Crystal  System  Functional  Remark  Interlayer binding energy (in AbC AcB stacking) [meV/Å²]  Sliding barrier (out of AbC AcB stacking) [meV per unit cell]  Sliding barrier per area (out of AbC AcB stacking) [meV/Å²]  Sliding barrier (out of AbC BaC stacking) [meV per unit cell]  Peak interlayer shear stress (out of AbC AcB stacking) [MPa]
PtSSe/ZrS2 heterobilayer (PtSSe on top, ordered Se-Pt-S from the bottom) under interlayer sliding from AbC AcB to AbC BaC stacking  site order bottom to top, uppercase = anion, coherently strained layers  r²SCAN+rVV10  not checked against measurements  18.08  23.24  2.026  5.91  403